With DFT (r2SCAN), we obtain for an interfacial As dangling bond backed by two Ga and one Al, with Cl added, in Al2O3 on As-terminated GaAs(001) (in GaAs, 1.0 Å from the lower As-terminated GaAs(001)/Al2O3 interface (no. 2)) (remark: one site in one model; shallow levels aren't counted; a lower structure may be missing; the passivant also bonds to other atoms) a charge state stable throughout the band gap of GaAs of 0.00 e.